Computed values

At the r2SCAN on r2SCAN+rVV10 geometries level, 2H-MoS2 (P63/mmc) with P on 2.08% of the S sites (7.7×10²⁰ cm⁻³) (bulk layered crystal, periodic array of neutral dopants, at the undoped r2SCAN+rVV10 lattice, no spin-orbit coupling) (remark: not checked against measurements) shows an energy difference between the valence band edge and the Fermi level (E<sub>v</sub> − E<sub>F</sub>) of 0.353 eV and a Fermi level position below the conduction band minimum of 1.309 eV. According to TASK on r2SCAN+rVV10 geometries, 2H-stacked MoSe<sub>2</sub> (P63/mmc) in which niobium substitutes for 4.17% of the molybdenum atoms (impurity density 6.7×10²⁰ cm⁻³) (layered crystal in bulk form, neutral dopant superlattice, r2SCAN+rVV10 cell parameters of the undoped host, SOC excluded) (remark: not checked against measurements; the sampled k-points may miss some valleys) has a hole Fermi energy (E<sub>v</sub> − E<sub>F</sub>) with the acceptors replaced by host atoms and their holes compensated by jellium of 0.304 eV. According to HSE06 on r2SCAN geometries, crystalline silicon (Fd-3m) with 3.9×10²⁰ cm⁻³ of aluminum impurities occupying 0.781% of the lattice sites (neutral dopants in a periodic supercell, undoped r2SCAN lattice parameters, without SOC) (remark: not checked against measurements) has a Fermi level position below the VBM in a rigid-band model of the undoped host with the same number of holes of 0.162 eV and a N(E<sub>F</sub>) of the undoped host with rigid bands at the same hole concentration of 3.7e+21 per eV per cm³. At the TASK on r2SCAN+rVV10 geometries level, 2H-MoS<sub>2</sub> (P63/mmc) containing 2.3×10²¹ cm⁻³ substitutional Nb_Mo defects (12.5% of Mo sites) (layered crystal in bulk form, neutral dopant superlattice, r2SCAN+rVV10 cell parameters of the undoped host, SOC excluded) (remark: not checked against measurements) shows a hole Fermi energy (E<sub>v</sub> − E<sub>F</sub>) with the acceptors replaced by host atoms and their holes compensated by jellium of 0.735 eV. At the HSE06 on r2SCAN geometries level, Ga-doped 3C-SiC (F-43m) with 3.7% of the Si sites substituted (1.8×10²¹ cm⁻³) (neutral dopants in a periodic supercell, undoped r2SCAN lattice parameters, without SOC) (remark: not checked against measurements) shows a Fermi level position below the VBM in a rigid-band model of the undoped host with the same number of holes of 0.185 eV and a N(E<sub>F</sub>) of the undoped host with rigid bands at the same hole concentration of 1.3e+22 per eV per cm³. At the LAK on r2SCAN geometries level, B-doped diamond (Fd-3m) with [B] = 2.8×10²¹ cm⁻³ (1.56 at.% on C sites) (neutral dopants in a periodic supercell, undoped r2SCAN lattice parameters, without SOC) (remark: not checked against measurements) shows a hole Fermi energy (E<sub>v</sub> − E<sub>F</sub>) with the acceptors replaced by host atoms and their holes compensated by jellium of 0.540 eV. According to LAK on r2SCAN+rVV10 geometries, 2H-stacked WSe<sub>2</sub> (P63/mmc) in which arsenic substitutes for 1.56% of the selenium atoms (impurity density 5.0×10²⁰ cm⁻³) (layered crystal in bulk form, neutral dopant superlattice, r2SCAN+rVV10 cell parameters of the undoped host, SOC excluded) (remark: not checked against measurements) has a Fermi level position below the VBM in a rigid-band model of the undoped host with the same number of holes of 0.264 eV and a N(E<sub>F</sub>) of the undoped host with rigid bands at the same hole concentration of 4.2e+21 per eV per cm³. At the LAK on r2SCAN geometries level, indium-doped SiGe (F-43m) with a dopant concentration of 7.3×10²⁰ atoms/cm³ (3.12% of the germanium replaced) (neutral dopants arranged periodically in an ordered alloy, fixed undoped r2SCAN cell, without spin-orbit interaction) (remark: not checked against measurements) shows a hole Fermi energy (E<sub>v</sub> − E<sub>F</sub>) with the acceptors replaced by host atoms and their holes compensated by jellium of 0.289 eV. At the HSE06 on r2SCAN geometries level, magnesium-doped GaAs (F-43m) with a dopant concentration of 6.9×10²⁰ atoms/cm³ (3.12% of the gallium replaced) (neutral dopants in a periodic supercell, undoped r2SCAN lattice parameters, without SOC) (remark: not checked against measurements) shows a Fermi level position below the VBM in a rigid-band model of the undoped host with the same number of holes of 0.228 eV and a N(E<sub>F</sub>) of the undoped host with rigid bands at the same hole concentration of 4.7e+21 per eV per cm³. At the HSE06 on r2SCAN geometries level, GaAs (F-43m) with Be on 3.7% of the Ga sites (8.1×10²⁰ cm⁻³) (periodic array of neutral dopants, at the undoped r2SCAN lattice, no spin-orbit coupling) (remark: not checked against measurements) shows a Fermi level position below the VBM in a rigid-band model of the undoped host with the same number of holes of 0.255 eV and a N(E<sub>F</sub>) of the undoped host with rigid bands at the same hole concentration of 5e+21 per eV per cm³. According to DFT-r2SCAN, beryllium-doped GaAs (F-43m) with a dopant concentration of 3.4×10²⁰ atoms/cm³ (1.56% of the gallium replaced) (neutral dopants in a periodic supercell, undoped r2SCAN lattice parameters, without SOC) (remark: not checked against measurements) has a hole Fermi energy (E<sub>v</sub> − E<sub>F</sub>) with the acceptors replaced by host atoms and their holes compensated by jellium of 0.143 eV. According to HSE06 on r2SCAN geometries, magnesium-doped GaAs (F-43m) with a dopant concentration of 8.1×10²⁰ atoms/cm³ (3.7% of the gallium replaced) (neutral dopants in a periodic supercell, undoped r2SCAN lattice parameters, without SOC) (remark: not checked against measurements) has a hole Fermi energy (E<sub>v</sub> − E<sub>F</sub>) with the acceptors replaced by host atoms and their holes compensated by jellium of 0.264 eV. According to LAK on r2SCAN+rVV10 geometries, 2H-stacked WSe<sub>2</sub> (P63/mmc) in which tantalum substitutes for 2% of the tungsten atoms (impurity density 3.2×10²⁰ cm⁻³) (layered crystal in bulk form, neutral dopant superlattice, r2SCAN+rVV10 cell parameters of the undoped host, SOC excluded) (remark: not checked against measurements) has a Fermi level position below the VBM in a rigid-band model of the undoped host with the same number of holes of 0.207 eV and a N(E<sub>F</sub>) of the undoped host with rigid bands at the same hole concentration of 2.4e+21 per eV per cm³. According to DFT-r2SCAN, B-doped Si<sub>3</sub>Ge (P-4m2, 3.12% of Ge sites substituted, 3.8×10²⁰ cm⁻³) (neutral dopants arranged periodically in an ordered alloy, fixed undoped r2SCAN cell, without spin-orbit interaction) (remark: not checked against measurements) has a Fermi level position below the VBM in a rigid-band model of the undoped host with the same number of holes of 0.187 eV and a N(E<sub>F</sub>) of the undoped host with rigid bands at the same hole concentration of 3.4e+21 per eV per cm³. According to DFT-r2SCAN, Al-doped Si<sub>3</sub>Ge (P-4m2, 3.12% of Ge sites substituted, 3.8×10²⁰ cm⁻³) (neutral dopants arranged periodically in an ordered alloy, fixed undoped r2SCAN cell, without spin-orbit interaction) (remark: not checked against measurements) has a Fermi level position below the VBM in a rigid-band model of the undoped host with the same number of holes of 0.187 eV and a N(E<sub>F</sub>) of the undoped host with rigid bands at the same hole concentration of 3.4e+21 per eV per cm³. According to TASK on r2SCAN geometries, cadmium-doped InAs (F-43m) with a dopant concentration of 2.8×10²⁰ atoms/cm³ (1.56% of the indium replaced) (non-SOC calculation, ordered array of charge-neutral dopants, undoped r2SCAN+rVV10 cell parameters) (remark: not checked against measurements) has an energy difference between the valence band edge and the Fermi level (E<sub>v</sub> − E<sub>F</sub>) of 0.116 eV and a Fermi level position below the conduction band minimum of 0.760 eV.